Simulation summary

Compound; Symmetry; Theory; Inverse range of the screening [Å⁻¹]
RbKTe2; P63/mmc, no. 194; a fit to the RPA's screening (on r²SCAN's bands); 1.07